Computed values

Si, Co-Ge pair (Co_{i}–Ge_{Si}), charge +1, spin 1, about C2v symmetry, nucleus: Si with 4 Si at 2.35 to 2.39 Å and 1 Co at 2.42 Å, 2.42 Å from the atom with the most spin, mean of 2 alike by PBEsol on HSE06 geometries (remark: the isotropic part lacks core polarization) -> ²⁹Si isotropic hyperfine coupling constant -3.69 MHz, A_dip(²⁹Si) (A∥ = A_iso + 2A_dip) 2.09 MHz
4H-CSi, substitutional Mn on the Si site, 4H polytype, charge 0, spin 3/2, on the hexagonal site of Si, about C3v symmetry, nucleus: Si with 4 C at 1.88 to 1.89 Å, 3.09 Å from the atom with the most spin, mean of 6 alike by hybrid DFT (HSE06) (remark: may be spin-contaminated; the isotropic part lacks core polarization) -> ²⁹Si isotropic hyperfine coupling constant -10.6 MHz, A_dip(²⁹Si) (A∥ = A_iso + 2A_dip) -0.73 MHz
β-N4Si3, interstitial Ti atom, charge +1, spin 3/2, about S6 symmetry, nucleus: Si with 4 N at 1.73 to 1.74 Å, 4.53 Å from the atom with the most spin, mean of 6 alike by PBEsol on HSE06 geometries (remark: the isotropic part lacks core polarization) -> ²⁹Si isotropic hyperfine coupling constant -1.00 MHz, A_dip(²⁹Si) (A∥ = A_iso + 2A_dip) 0.15 MHz